A neutral N vacancy in InScN2 (#166) (+2% equibiaxial strain in (0001) ∥ cubic {111}, supercell size: 28 atoms, pure elemental reservoirs) was studied in MACE-MPA-0 (machine-learned potential), where its formation energy equals 2.08 eV.
Zn4ScNaN4(100) surface (#10) (film 11.5 angstroms in thickness) was studied in PBE0, where its VBM depth below vacuum equals 4.26 eV.
Li3PS2Se2 (P-421m) was studied in DFT-PBE, where its theoretical max. energy gap near EF equals 1.994 eV and its theoretical occupied-unoccupied gap equals 1.994 eV.
HgK2O2(100) surface (#139) (film 7.8 angstroms in thickness) was studied in DFT-PBEsol, where its theoretical band-gap energy equals 1.40 eV.
Within DFT-PBEsol, D019 Cd3Mg is found to have a N(E) within ~0.2 eV of EF of 0.275 states/eV per atom.
A neutral Rh vacancy in AlRhRu (#107) (27-atom host supercell) was studied in DFT-PBE, where its N(E) within ~0.4 eV of EF equals 1.183 states/eV per atom.
Within DFT-HSE06, Si-site vanadium (site 2 of 2) in ZrHfSi2O8 (#8) (dopant: V, 12.5%) (remark: doubtful) is found to have a theoretical max. energy gap near EF of 3.398 eV.
bcc Fe(110) surface (film 9.8 angstroms in thickness) was studied in DFT-PBEsol, where its work function φ equals 4.97 eV. In experiments on it, the work function is 5.05 eV (bcc, single crystal, (110) face).
Within RPBE, Ti-site Sb in TiLi4O4 (#63) (substitution level 1/4) is found to have a theoretical max. energy gap near EF of 2.105 eV and a theoretical occupied-unoccupied gap of 0.457 eV.
HgCdS2(11-20) surface (#160) (film 10.5 angstroms in thickness) was studied in PBE0@PBE, where its conduction band minimum below the vacuum level equals 4.33 eV.
PdF4(100) surface (#109) (film 9.9 angstroms in thickness) was studied in DFT-PBEsol, where its work function φ equals 8.72 eV.
LiBC5 (Amm2) was studied in DFT-PBE, where its ΔEf equals -0.23 eV atom⁻¹.